## CaMgCu (No. 157), gold at the copper position (next to 3 Ca and 6 Mg), on 1 of 18 sublattice sites
GGA-PBEsol results
ΔE_sub: -1.53 eV

## Mg2GeO4 (Fd-3m), Ga substituting for Ge, 1 in 8
MS-B86bl results
remark: doubtful: it includes the strain energy of another functional's geometry
ΔE_sub: 2.17 eV

## TaW3S4Se4 (Pmm2), Sb substituting for Se (next to 3 W), 1 in 8
LAK results
remark: doubtful: it includes the strain energy of another functional's geometry
ΔE_sub: 2.28 eV

## KBO2 (No. 167), tin at the boron position, on 1 of 12 sublattice sites
r²SCAN results
ΔE_sub: 5.46 eV

## Sc4PtCu2Ga (No. 166), yttrium at the scandium position (14-fold site), on 1 of 16 sublattice sites
GGA-PBEsol results
ΔE_sub: 0.24 eV

## L21 TiCo2Al, chromium at the cobalt position, on 1 of 16 sublattice sites
MACE-MPA-0 (machine-learned potential) results
ΔE_sub: 1.36 eV

## NbSn5 (No. 51), vanadium at the niobium position, on 1 of 4 sublattice sites
HSE results
ΔE_sub: 0.64 eV

## six-layer hexagonal BaRuO3, tin at the ruthenium position (site 2 of 2), on 1 of 6 sublattice sites
MACE-MPA-0 (machine-learned potential) results
ΔE_sub: -1.64 eV

## antiperovskite Sr3SnO (No. 221), germanium at the tin position, on 1 of 7 sublattice sites
r²SCAN+rVV10 results
ΔE_sub: 0.63 eV

## SiGe (P4122), Sb substituting for Si, 1 in 32
TM results
remark: doubtful: it includes the strain energy of another functional's geometry
ΔE_sub: 0.79 eV

## Rb2SeBr4 (No. 139), tellurium at the bromine position, on 1 of 16 sublattice sites
r²SCAN+D3(BJ)-ATM results
ΔE_sub: 1.85 eV

## Zn2In3 (No. 194), mercury at the indium position (10-fold site), on 1 of 18 sublattice sites
r²SCAN+SOC results
remark: doubtful: it includes the strain energy of another functional's geometry
ΔE_sub: 0.11 eV

## Pt3GaO8 (R-3m), Hg substituting for Ga, 1 in 4
r²SCAN+D3(BJ) results
ΔE_sub: 5.34 eV

## Zr4RhCo (No. 97), hafnium at the zirconium position, on 1 of 16 sublattice sites
GGA-PBEsol results
ΔE_sub: -0.01 eV

## Ta3Mn (No. 223), tungsten at the tantalum position, on 1 of 24 sublattice sites
PET-OMAD-S (machine-learned potential) results
ΔE_sub: 0.05 eV

## TaSe3 (No. 11), copper at the tantalum position (site 2 of 2), on 1 of 8 sublattice sites
r²SCAN+rVV10 results
ΔE_sub: 3.75 eV

## Ta2CN (No. 164), fluorine at the nitrogen position, on 1 of 8 sublattice sites
PET-MAD-S 1.6 (machine-learned potential) results
ΔE_sub: -0.18 eV

## TiNbCo4Al2 (No. 115), tantalum at the niobium position, on 1 of 4 sublattice sites
vdW-DF2 results
remark: doubtful: it includes the strain energy of another functional's geometry
ΔE_sub: -0.11 eV

## Pd4Cu3As (No. 139), gallium at the arsenic position, on 1 of 4 sublattice sites
PET-OMat-S (machine-learned potential) results
ΔE_sub: -1.13 eV

## Au2ZnGa2 (No. 194), cadmium at the gold position, on 1 of 12 sublattice sites
r²SCAN+SOC results
ΔE_sub: 0.92 eV

## Ag2Al2S3Te (No. 5), arsenic at the sulfur position (site 1 of 2), on 1 of 12 sublattice sites
MACE-MPA-0 (machine-learned potential) results
ΔE_sub: 1.69 eV

## Hf3S4Te2 (No. 12), bismuth at the hafnium position (5-fold site), on 1 of 9 sublattice sites
r²SCAN+D3(BJ) results
ΔE_sub: 4.20 eV

## Ca3Cu2Zn2P4 (No. 164), silicon at the phosphorus position (3-fold site), on 1 of 12 sublattice sites
SevenNet-0 (machine-learned potential) results
ΔE_sub: 1.57 eV

## NbSe2 (No. 194), copper at the niobium position (site 2 of 2), on 1 of 12 sublattice sites
r²SCAN+rVV10 results
ΔE_sub: 4.00 eV

## LaNi4B (No. 191), carbon at the boron position, on 1 of 6 sublattice sites
GGA-PBEsol results
ΔE_sub: 1.15 eV

## Ti2HfCN2 (No. 164), sulfur at the nitrogen position (site 3 of 3), on 1 of 16 sublattice sites
MACE-MPA-0 (machine-learned potential) results
ΔE_sub: 2.64 eV

## Zr3TiN4 (No. 2), oxygen at the nitrogen position (next to 1 Ti and 5 Zr), on 1 of 16 sublattice sites
GGA-PBEsol results
ΔE_sub: -1.54 eV

## Sn2S3Se, iodine at the selenium position in a sheet, on 1 of 6 sublattice sites
r²SCAN+D3(BJ)-ATM results
remark: doubtful
ΔE_sub: 0.20 eV

## L21 TaCo2Al, manganese at the aluminum position, on 1 of 8 sublattice sites
GAM results
remark: doubtful: it includes the strain energy of another functional's geometry
ΔE_sub: 0.90 eV

## Mg2ScTaO6 (No. 146), zirconium at the scandium position, on 1 of 4 sublattice sites
AM05 results
remark: doubtful: it includes the strain energy of another functional's geometry
ΔE_sub: 1.88 eV

## Ba4PdZn3 (No. 25), mercury at the zinc position (site 3 of 3), on 1 of 12 sublattice sites
AM05 results
remark: doubtful: it includes the strain energy of another functional's geometry
ΔE_sub: -1.02 eV

## Ba2GeSe4 (No. 11), phosphorus at the selenium position (site 2 of 3), on 1 of 16 sublattice sites
MACE-MPA-0 (machine-learned potential) results
remark: doubtful
ΔE_sub: 1.83 eV